Within rVV10, an Au_{Sb} center in SnSb2Te4 in R-3m (1 in 8) is found to have a lattice constant a of 4.401 Å, a c-axis lattice parameter of 41.48 Å, a mean dopant–neighbour distance over the 6 closest atoms of 3.080 Å and a change in cell volume per atom of -2.672 %.

Al substituting for Ga in Sc3GaO in P63/mmc (1 in 6) was studied in r2SCAN+SOC, where its energy of substitution equals 0.35 eV.

Within DFT-r2SCAN, the (110) surface of Nb2RuTe4 in C2/m (7.1 Å film) is found to have an average nearest-neighbor distance of 2.634 Å, a film thickness t from the outermost nuclear positions of 6.228 Å and a shortest interatomic contact of 2.522 Å.

Within DFT-HSE06, AlPd4 in P213 is found to have a theoretical E_gap of 0.00 eV.